Simulation summary

Formula & Space group & System & Method & Remark & Result \\
\hline
Mg$_3$LiSc$_8$ & No. 8 & - & r²SCAN & - & mean atomic volume 23.6 Å³/atom \\
Al$_2$BeTe$_2$Se$_2$ & No. 1 & - & r²SCAN & - & density 4.384 g/cm3; ⟨d$_{NN}$⟩ 2.374 Å; unit-cell edge length a 5.589 Å; unit cell dimension b 5.680 Å; unit-cell edge length c 6.873 Å; avg. distance from Te to its 3 NNs 2.575 Å \\
Sc$_3$C$_2$ & No. 12 & - & PET-MAD-S 1.6 (machine-learned potential) & doubtful: it relaxed to a cell whose proportions differ from the given one's by over 8% & highest Gamma-point phonon wavenumber of the calculated cell 589.8 1/cm \\
CuLiTe & No. 216 & - & PET-OMat-S (machine-learned potential) & - & frequency of the lowest Γ-point optical mode (negative values denote imaginary frequencies) 102.2 1/cm \\
Ag2ZnGeS2Te2 & Fmm2 & - & r²SCAN & - & mean atomic volume 25.8 Å³/atom \\
Al$_4$FeLaGe$_2$ & No. 166 & - & r²SCAN & - & frequency of the lowest Γ-point optical mode (negative values denote imaginary frequencies) 90.45 1/cm \\
Au2Pt & Immm & on the lattice of Rh2Pt & GGA-PBEsol & - & density of electronic states g(E) within roughly 0.2 eV on either side of the Fermi level 0.345 states/eV per atom; average Fermi velocity 9.078 10⁵ m/s; Drude plasma energy ħω_p averaged over directions 7.770 eV; ⟨ρλ⟩ (orientational average) 8.276 10⁻¹⁶ Ω m² \\
Ga$_7$P$_4$As$_2$Sb & No. 160 & - & HSE06 & - & conduction-band effective mass 0.18 m0 \\
SnGe$_2$SiO$_8$ & No. 81 & - & r²SCAN & - & stiffness matrix element C33 61.04 GPa; stiffness matrix element C44 9.73 GPa; Poisson's ratio (Hill) 0.255; polycrystalline longitudinal sound velocity 3.527 km s⁻¹; S-wave velocity of the polycrystalline material 2.024 km s⁻¹; Debye temperature (elastic) 261.3 K \\
L12 Pt$_3$Ti & - & - & LDA & without LO-TO splitting & highest phonon wavenumber at q = 0 (without LO–TO splitting) 181 1/cm \\
TiZrSe$_2$S$_4$ & No. 6 & - & r²SCAN+D3(BJ) & - & mean atomic volume 20.6 Å³/atom \\
HgCaBr$_2$ & No. 166 & - & GGA-PBEsol & - & reciprocal of the direction-averaged inverse hole effective mass 1.685 m0; G$_{Hill}$ 4.49 GPa; polycrystalline Young's modulus (Hill) 11.34 GPa; stiffness matrix element C11 23.75 GPa; stiffness matrix element C12 5.64 GPa \\
Pt$_2$PdAs$_2$ & No. 166 & using the PdPt$_2$Sb$_2$ cell parameters & HSE06 & - & density of electronic states g(E) within roughly 0.2 eV on either side of the Fermi level 0.369 states/eV per atom \\
Sn$_2$InPtBa & No. 44 & - & GAM & - & E$_{form}$ -0.39 eV atom⁻¹ \\
BaCuGaSi2 & I-4m2 & - & LDA (VWN) & - & density of electronic states g(E) within roughly 0.2 eV on either side of the Fermi level 0.224 states/eV per atom \\
AlCuNiZr & No. 187 & - & optB88-vdW & - & mean atomic volume 15.1 Å³/atom \\